Ga5AlNP5 [Pm], zinc on the gallium site (site 4 of 5), 1 in 10
functional: r²SCAN
unit cell dimension a: 5.278 angstrom
cell parameter along the b axis: 3.712 angstrom
c lattice constant: 11.35 angstrom
mean dopant–neighbour distance over the 4 closest atoms: 2.338 angstrom
change in average atomic volume: -0.447 %

VCo4Al5 [P4/mmm]
functional: r²SCAN
unit cell dimension a: 2.802 angstrom
c lattice constant: 15.06 angstrom
mass density: 5.920 g/cm3
mean distance to the closest neighbouring atom: 2.464 angstrom
shortest interatomic contact: 2.437 angstrom

ScSi2NbO8 [I-4]
functional: r²SCAN
unit cell dimension a: 4.662 angstrom
c lattice constant: 10.39 angstrom

MgRuIrGe [F-43m], lithium on the magnesium site, 1 in 8
functional: r²SCAN
unit cell dimension a: 6.037 angstrom
mean dopant–neighbour distance over the 8 closest atoms: 2.588 angstrom
change in average atomic volume: -0.938 %

HfS3 (hafnium trisulfide) [P2_1/m], lead on the sulfur site (site 2 of 3), 1 in 24
functional: r2SCAN+rVV10
unit cell dimension a: 5.015 angstrom
cell parameter along the b axis: 3.583 angstrom
c lattice constant: 9.494 angstrom
d_avg (doped site to nearest atom): 2.729 angstrom
change in average atomic volume: 2.699 %

C-type yttrium oxide, silicon on the oxygen site, 1 in 24
functional: HSE06
unit cell dimension a: 10.67 angstrom
mean dopant–neighbour distance over the 4 closest atoms: 2.509 angstrom
change in average atomic volume: 2.323 %

Ca3LaPd4 [P4/mmm], yttrium on the calcium site (next to 6 Ca and 8 Pd), 1 in 12
functional: r²SCAN
unit cell dimension a: 3.560 angstrom
c lattice constant: 14.17 angstrom
mean dopant–neighbour distance over the 14 closest atoms: 3.203 angstrom
change in average atomic volume: 0.226 %

SrLa3Zn2 [P4/mmm]
functional: r²SCAN
unit cell dimension a: 3.852 angstrom
c lattice constant: 13.37 angstrom
mass density: 5.316 g/cm3
mean distance to the closest neighbouring atom: 3.313 angstrom
shortest interatomic contact: 3.191 angstrom

YZr3Al8 [P3m1], Ti substituting for Zr (next to 12 Al, 3 Y and 1 Zr), 16.7% Ti
functional: r²SCAN
unit cell dimension a: 5.307 angstrom
c lattice constant: 8.861 angstrom
mean dopant–neighbour distance over the 16 closest atoms: 3.171 angstrom
change in average atomic volume: -1.028 %

Ce2Pd2In [P4/mbm], cadmium on the indium site, 1 in 6
functional: PBEsol
unit cell dimension a: 7.677 angstrom
c lattice constant: 3.766 angstrom
mean dopant–neighbour distance over the 14 closest atoms: 3.345 angstrom
change in average atomic volume: -0.003 %

Gd3S4 [I-43d], Er substituting for Gd, 16.7% Er
functional: PBEsol
unit cell dimension a: 8.279 angstrom
mean dopant–neighbour distance over the 8 closest atoms: 2.869 angstrom
change in average atomic volume: -0.253 %

Ti2Rh [I4/mmm], Sn substituting for Ti, 1 in 18
functional: r²SCAN
unit cell dimension a: 3.055 angstrom
c lattice constant: 9.914 angstrom
mean dopant–neighbour distance over the 14 closest atoms: 2.939 angstrom
change in average atomic volume: 1.156 %